Se incorporated into Al₂₆Ga₂₂N₄₈ was studied in HSE (32% exact exchange), where its energy over the unstrained binaries equals 11 meV per cation. Within r²SCAN, LaThN₂ in P4/mmm, tetragonal is found to have a net moment of 0.00 μB/atom. Hf2Cu2In in P4/mbm was studied in r²SCAN, where its volume equals 17.5 Å³/atom. The (0001) surface of NaLuS2 in R-3m was studied in r²SCAN, where its surface energy equals 0.62 J/m2. half-Heusler HfNiPb was studied in r2SCAN+rVV10, where its volume equals 19.3 Å³/atom. Ca₂YAcNi₈ in R3m, rhombohedral was studied in r²SCAN, where its volume equals 15.6 Å³/atom. Within VASP (PBE, initial state), the H₃CO–Si(μ-CH₂)Si–NH₂ dimer structure strained by −1% is found to have a N 1s shift of -0.51 eV and a Si 2p shift of the right atom of 0.07 eV. LiAlSi2N4 in I-42m was studied in r²SCAN, where its density equals 3.18 g/cm³ and its cohesive energy equals 5.52 eV/atom. Interstitial H in ZrPtSn in F-43m was studied in the study of a defect (r2SCAN+rVV10, against HSE06's band edges), where its defect's formation energy in mid-gap, under the growth that favours it equals 1.55 eV and its formation energy of interstitial H⁺ at the valence-band top equals 0.89 eV. Within r²SCAN, CaZrTeO₆ in P312, trigonal is found to have a net moment of 0.00 μB/atom. TlZnF₃ in Pm3̄m, cubic was studied in r²SCAN, where its density equals 7.75 g/cm³, its energy above competing phases equals -8 meV/atom and its cohesive energy equals 3.59 eV/atom. Within r²SCAN, YUAsTe₂ in Cmcm, orthorhombic is found to have a largest atomic moment of 2.10 μB, a magnetisation of 0.00 T, a size of the spin polarisation at Fermi level of 0.0 % and a lead of parallel spins over the best other order of -8 meV per magnetic atom.